First-principles data

GaN, ruthenium in an interstitial position (Ruᵢ), total spin moment of 1 μB in the +1 charge state and 0 μB in the 0 charge state, with a metastable structure in the 0 charge state; DD-r2SCAN + one-dimensional multiphonon theory with HSE06 coupling (remark: one charge is never the lowest (negative U); the carrier changes its orbital on the way; from an extrapolated curve; other routes probably dominate; such values missed their lab check badly, and real capture can be far faster); electron-capture cross section of the +1 charge state at 300 K, direct multiphonon process 4.5e-18 cm²
underdense amorphous InGaZnO₄ of density 5.53 g/cm³, O atom (bonded to 2 In and 2 Zn; 2.92 Å from the defect) at interstitial H (charge -1; as H on metal; nearest metals Zn at 1.8 Å, In at 1.9 Å, Ga at 2.6 Å, Zn at 2.7 Å and Ga at 3.4 Å); HSE06 on r2SCAN geometries (remark: such values missed their lab check; a learned potential made the glass; usually not the lowest form at this charge); ¹⁷O quadrupole coupling constant (C_Q) -3.20 MHz
α-GeTe [R3m], interstitial N; HSE06 (remark: a charge may not be stable; a lower state may be missing; a further charge may be stable; this method missed its lab check); lowest stable defect charge state -3 e
perovskite-phase BaTiO₃ with Ca occupying 4 of the Ba sites in 8 formula units, one quasi-random cell, stress-free, space group Pmm2, pseudocubic axes a ≤ b ≤ c, single domain at 0 K and fixed strain; PBEsol (remark: the same calculation in r2SCAN+rVV10 missed its lab check; the perovskite cell's tilts and polarity may come from its cation order; the cell is polar, so this may be a frozen ferroelectric's response); dielectric constant along b between fields of ±1 MV/cm 130; field-induced polarization along b at 1 MV/cm 11.39 μC cm⁻²; volumetric capacitive energy density at 1 MV cm⁻¹ along b 5.14 J/cm³
the gas-phase ion-pair formation e⁻ + B(CH2Ph)Cl2 → BCl2⁻ + CH2Ph⁺ + e⁻; PBE0-D3(BJ)//ωB97X-D3(BJ) (remark: not checked against measurements); thermodynamic energy threshold E_thr at 0 K 9.91 eV
GaAs, barium at the gallium position (Ba_Ga); DD-RSH-CAM (remark: spin-orbit coupling matters here, and is left out; this method missed its lab check); transition level ε(0/-) measured from the VBM 0.69 eV; transition level ε(0/-) measured down from the CBM 0.89 eV
Mo native oxide, modeled as a-MoO₃ with 4.1 OH/nm², bis(cyclopentadienyl)dimethylhafnium adsorbed, 1.46 nm² surface unit cell; r2SCAN+rVV10 (remark: one patch of a glass that a learned potential made); change in the cell's dipole moment on adsorption (positive if its positive end points outward) 0.48 e Å; ΔZPE for adsorption 0.04 eV; harmonic ΔS of adsorption at 250 °C and 1 bar -197 J/(mol K)
ethanoic acid adsorbed on the clean (100) face of TiN, molecular adsorption, coverage 0.86 nm⁻²; r2SCAN+rVV10 (remark: this method missed its lab check); E_ads (negative for stable adsorption) -1.21 eV
initially bare Si(100), with buckled dimers (p(2×2)), then modified (added Cl: 5.1 per nm²), recoil ejection of SiCl from the surface, kick along the outward normal to the group SiCl as a whole, which has 3 Si-Si bonds to the surface and whose Si lies 1.94 Å below the highest atom, 1.18 nm² cell at 0 K; HSE06 on r2SCAN geometries (remark: the same calculation in r2SCAN missed its lab check on differences between elements' cohesive energies); E_removal (neutral SiCl to infinite separation, unrelaxed) 6.21 eV
polar orthorhombic (Pca21) ZrO2 with Y on 12.5% of the cation sites and compensating vacancies on 3.12% of the O sites, with the dopants filling adjacent cation planes in turn, normal to the polar phase's a axis, stress-free, Zr28Y4O62 cell; r2SCAN+rVV10 (remark: the polar phase is strongly distorted); cell volume divided by the number of cation sites 34.41 Å^3; mean polar off-site displacement of the anion sublattice from fluorite 0.215 Å
Nb [Im3̄m, #229], substitutional palladium dopant (Pd_Nb); r2SCAN + defect scattering theory; residual resistivity increase per at.% of defects, dilute limit 2.57 μΩ cm per at.%
one added water molecule (whole or as two hydroxyls) in amorphous In-Ga-Zn oxide (In:Ga:Zn = 1:1:2), at a site beside a void where it rests at charge 0 as two hydroxyls, with O bonded to Zn at 1.94 Å, Zn at 2.00 Å, In at 2.35 Å, and O bonded to Zn at 2.05 Å, In at 2.21 Å; HISS (remark: a learned potential made the glass; not checked against measurements, and a related check on crystals missed; one site in one model; includes a lasting rearrangement of the glass); total energy of the two-hydroxyl configuration minus that of the molecular configuration -1.09 eV
the reactant complex of the gas-phase ligand exchange IrF6 + AlH3 → IrHF5 + AlH2F, quartet; PW6B95-D3(BJ)//ωB97X-D3(BJ) (remark: not checked against measurements; a structure keeps a stray imaginary mode; strong spin-orbit coupling is left out); ΔH(298 K) relative to separated reactants -221.5 kJ mol⁻¹
In₃AlAs₄ [P4̄3m, #215], tungsten at the indium position (W_In), alloy with an ordered atomic arrangement; DD-RSH-CAM (remark: spin-orbit coupling matters here, and is left out; less sure for a partly filled d or f shell); transition level ε(+/0) measured from the VBM 1.06 eV; transition level ε(+/0) measured down from the CBM 0.09 eV
otherwise H-covered 4H-SiC(000-1) with bilayer steps, reaction SiCl3CH3(g) → SiCl2CH3* + Cl* (dissociative adsorption) at two neighbouring atoms of a step's edge (bare Si and bare Si), 2.62 nm² cell; transition-state theory on RPBE//r2SCAN+rVV10 (remark: r2SCAN+rVV10 missed its lab check on barriers; a barrierless path may exist; a higher saddle may lie on the way; a spin crossing wasn't calculated; a structure isn't fully relaxed; its electronic state is in doubt); log10 of the number of barrier crossings per second per free site from the gas at 1 Torr, 1100 °C -1.0; log10 of the number of barrier crossings per second per free site from the gas at 1 Torr, 1350 °C -0.5; log10 of the number of barrier crossings per second per free site from the gas at 1 Torr, 1600 °C 0.0
Si₂ on CsCl-structured RuSi(110), mixed Ru/Si termination; RPBE//rev-vdW-DF2 (remark: the same calculation in rev-vdW-DF2 missed its lab check); formation energy ΔEf with respect to gaseous SiH₄ and H₂ 0.16 eV
the aqueous cleavage of the Si-O bond of SiF3-OSiF3 (a cluster model of SiO2) by OH⁻, 3 further explicit waters, etchant at 1 mol/L, associative path; LC-ωPBE-D3(BJ)/SMD//B3LYP-D4 (remark: this method missed its lab check); Δ‡G at 25 °C (greatest increase from the reactants or any preceding local minimum) 50.8 kJ mol⁻¹; log10(k_Eyring/s⁻¹) per bond at 25 °C with 1 mol/L etchant 3.9
HfN [Fm-3m], H trapped at a vacancy of N; PBEsol on rescaled r2SCAN geometries (remark: not checked against measurements); log₁₀ cv for 50% H trapping at 100 °C (cv in vacancies per host atom) -25.8; log₁₀ cv for 50% H trapping at 400 °C (cv in vacancies per host atom) -14.5; log₁₀ cv for 50% H trapping at 800 °C (cv in vacancies per host atom) -9.4
gaseous Ru(EtCp)Et⁺, cation of: ethyl(ethylcyclopentadienyl)ruthenium; ωB97M-V//ωB97X-D3(BJ); multiplicity of the most stable spin state 2
gas-phase reaction NiCp(NO) → NiCp + NO; ωB97M-V//PBE0-D3(BJ) (remark: not checked against measurements; spin-contaminated); ΔH_298K of reaction 228.9 kJ mol⁻¹
a-WO₃ vs. a-SiO₂ substrate pair (the former modeling W native oxide with 4.1 OH/nm², the latter with 4.1 OH/nm²), initial uptake of tricarbonyl(trimethylenemethane)ruthenium with no inhibitor, precursor gas at 10 Pa; transition-state theory on ωB97M-V//r2SCAN+rVV10 (no better than guessing on published processes) (remark: r2SCAN+rVV10 missed its lab check on sticking probabilities; first steps on ideal surfaces, not a film's selectivity; one patch of a glass that a learned potential made; the reference surface relaxed to a lower form; the slab has a lower form; this approach missed its lab check on selectivity); base-10 logarithm of the oxidized-W-to-SiO₂ uptake rate ratio at 150 °C 0.4
monolayer of In₂Se₃ based on the α-In₂Se₃ structure, uniform polarization reversal at fixed lattice, starting with the fourfold metal below and sixfold above, s is the path length over all atoms; r2SCAN+rVV10 (remark: not checked against measurements); height of the middle anion above the metals' mean at s = 1.99 Å 0.13 Å; height of the middle anion above the metals' mean at s = 2.31 Å 0.05 Å; height of the middle anion above the metals' mean at s = 2.55 Å 0.00 Å
DEA reaction of an isolated Ag(O₂CH) molecule yielding Ag⁻ and neutral O₂CH; CCSD(T)//ωB97X-D3(BJ) (remark: not checked against measurements); thermodynamic energy threshold E_thr at 0 K 1.95 eV
a-SiO₂ slab with 4.1 surface OH per nm², reaction [C8H17O3P]H* + RuO4 → [C8H17O3P]ORuO2(OH)* at a full inhibitor layer of octylphosphonic acid (bound by OctPO3H2 + OH* → PC8H18O3* + H2O; 4.1 per nm²), less one molecule per cell,, in-plane cell area 1.45 nm², pressure of the gas 10 Pa; transition-state theory on rev-vdW-DF2//r2SCAN+rVV10 (remark: not checked against measurements; an unconfirmed saddle; one patch of a glass that a learned potential made; the reference layer relaxed to a lower form; the slab has a lower form; with estimated vibrations); kB T² d ln k/dT for the reaction from the adsorbed state at 250 °C 1.13 eV; decadic logarithm of the rate coefficient in s⁻¹ for reaction out of the adsorbed state at 250 °C 1.2; log10 of the backward rate constant (s⁻¹) at 250 °C -1.4; log10 of the reaction probability at 250 °C -10.8